DFT results

compound	method	remark	atomic adsorption energy with respect to the isolated atom (negative means binding) [eV]
single Ru atom adsorbed on the Cu(100) surface at 1/4 ML O coverage	GGA-PBEsol	the same calculation in r2SCAN+rVV10 missed its lab check on metal adatoms; a lower site may have been missed; the adatom is metastable, as it's lower once it enters or rearranges the surface; functionals disagree on its spin; the added element's arrangement is assumed	-5.230
a single Mo adatom on W(100)	r²SCAN+rVV10	this method missed its lab check on metal adatoms; the program warned about an electronic state; the slab's magnetism may be an artefact	-6.028
lone cobalt adatom on a pseudomorphic W monolayer film on Mo(110)	RPBE	the same calculation in r2SCAN+rVV10 missed its lab check on metal adatoms; functionals disagree on its spin; the added element's arrangement is assumed	-4.272
lone Ru adatom on an Au-doped Ru(0001) surface (1/4 of top-layer sites substituted)	GGA-PBEsol	the same calculation in r2SCAN+rVV10 missed its lab check on metal adatoms; the added element's arrangement is assumed	-6.415
a single Zn adatom on graphene	rev-vdW-DF2	the same calculation in r2SCAN+rVV10 missed its lab check on metal adatoms	-0.130
a single W adatom on Ir(111)	r²SCAN+rVV10	this method missed its lab check on metal adatoms	-6.661
single Ir adatom on fcc Co(100)	r²SCAN+rVV10	this method missed its lab check on metal adatoms	-6.130
isolated Ir adatom on 2 ML of pseudomorphic Ir on Rh(111)	GGA-PBEsol	the same calculation in r2SCAN+rVV10 missed its lab check on metal adatoms; functionals disagree on its spin; the added element's arrangement is assumed	-6.121
adsorbed W monomer on the p(2×2) buckled-dimer phase of clean Si(100)	HSE06+D3(BJ)//r²SCAN+rVV10	the same calculation in r2SCAN+rVV10 missed its lab check on metal adatoms; it lies within the top layers, so is no ordinary adatom; D3's coefficients switch near this geometry	-5.561
a single Co adatom on Ta(110) under 1.5% of biaxial compression	GGA-PBEsol	the same calculation in r2SCAN+rVV10 missed its lab check on metal adatoms; functionals disagree on its spin	-5.589